Calculated properties

## intermetallic TaZn2 (Fd-3m, No. 227)
DFT (r2SCAN) results
V/N: 14.5 A^3/atom

## intermetallic Ag5AuGa2 (Immm, No. 71)
DFT (r2SCAN) results
ε′(633 nm): -17
ε2 at 633 nm: 16

## γ-In4Ag9
DFT (r2SCAN) results
remark: metallic, and in good metals electrons carry most of the heat
bulk/shear modulus ratio: 2.33
longitudinal acoustic velocity: 3.79 km s⁻¹
transverse acoustic velocity: 1.98 km s⁻¹
average speed of sound: 2.22 km s⁻¹
Debye temperature TD: 248 K
minimum lattice thermal conductivity: 0.61 W/m-K

## intermetallic Y3Ni4In2 (C2/m, No. 12)
DFT (r2SCAN) results
ε2^inter(0.5 eV): 96
ε2^inter(0.75 eV): 46
ε2^inter(1 eV): 28
ε2^inter(1.25 eV): 20
ε2^inter(1.5 eV): 19
ε2^inter(2 eV): 17

## intermetallic TiNb2Pt (Ama2, No. 40)
DFT (r2SCAN) results
elastic stiffness C11: 397 GPa
elastic stiffness C12: 115 GPa
elastic stiffness C13: 113 GPa
elastic stiffness C22: 326 GPa
elastic stiffness C23: 169 GPa
elastic stiffness C33: 325 GPa

## intermetallic Pt2NiIn (I4/mmm, No. 139)
DFT (r2SCAN) results
N(EF): 0.54 per eV per atom

## C3H3O3F4 (C2/c, No. 15)
r²SCAN+rVV10 shifted to the HSE06 gap results
n∞: 1.47
clamped-ion dielectric permittivity ε(∞): 2.16
real refractive index (589 nm): 1.48
long-wavelength Δn: 0.026
Δn at 589 nm: 0.025
Abbe no.: 77

## BiPtTeO6 (P-31c)
DFT (r2SCAN) results
density of states at the Fermi level with spin-orbit coupling: 0.28 per eV per atom

## KSbPo2 (C2/c)
r²SCAN+rVV10 shifted to the HSE06 gap results
n∞: 3.39
clamped-ion dielectric permittivity ε(∞): 11.5
real refractive index (589 nm): 4.28
long-wavelength Δn: 1.089
Δn at 589 nm: 2.483
energy at which direct absorption first reaches 1 per micrometre: 1.00 eV

## BaSbSe2F (P4/nmm, No. 129)
r²SCAN+rVV10 shifted to the HSE06 gap results
n∞: 5.57
clamped-ion dielectric permittivity ε(∞): 31.1
real refractive index (589 nm): 2.69
long-wavelength Δn: 3.762
Δn at 589 nm: 0.140
energy at which direct absorption first reaches 1 per micrometre: 0.31 eV

## intermetallic La2NiRu (Amm2, No. 38)
DFT (r2SCAN) results
reflectivity at 450 nm: 56 %
reflectivity at 550 nm: 60 %
reflectivity at 633 nm: 62 %
reflectivity at 650 nm: 63 %

## YSeF (yttrium selenide fluoride) (P4/nmm, No. 129)
DFT (r2SCAN) results
in-plane (ab) hole effective mass: 0.41 mₑ
hole effective mass along the c axis: 8.3 mₑ